DFT results

* wurtzite ZnO (P63mc), Na on Zn's site next to S on O's site, charge 0, spin 1/2, about C3v symmetry, nucleus: Zn with 4 O at 1.94 to 2.01 Å, 5.04 Å from the atom with the most spin, mean of 3 alike: r²SCAN on HSE06 geometries (remark: this charge is never the stable one; the isotropic part lacks core polarization) a_iso(⁶⁷Zn) -4.95 MHz, ⁶⁷Zn anisotropic hyperfine constant b (A∥ = a + 2b) 0.95 MHz
* wurtzite AlN (P63mc), Zn on Al's site, charge +1, spin 1, about Cs symmetry, nucleus: Zn with 4 N at 1.92 to 2.15 Å, part of the defect, 2.12 Å from the atom with the most spin: HSE06 (remark: the isotropic part lacks core polarization) a_iso(⁶⁷Zn) -68.8 MHz, ⁶⁷Zn anisotropic hyperfine constant b (A∥ = a + 2b) -2.17 MHz